W4ReMo3Sn4 (space group Amm2), +1.5% biaxial strain in the (100) plane, other dimensions held by HSE06 => DOS near EF (about ±0.4 eV) 0.327 states/eV per atom, strain energy 10.57 meV per atom, average in-plane stress (tensile positive) 5.898 GPa
LaMn2Sn2 (space group I4/mmm) by HISS => magnetic moment per atom 0.00 μB/atom